First-principles data

| Compound | Symmetry | Theory | Density of states within about 0.2 eV of the Fermi level [states/eV per atom] | Mean Fermi velocity [10⁵ m/s] | Shear modulus (Hill average) [GPa] | Young's modulus (Hill average) [GPa] | Elastic constant C11 [GPa] | Elastic constant C12 [GPa] |
|---|---|---|---|---|---|---|---|---|
| WMnRuAl | F-43m | DFT (PBEsol) | 0.292 | 2.851 | 133.9 | 345.2 | 452.3 | 182.5 |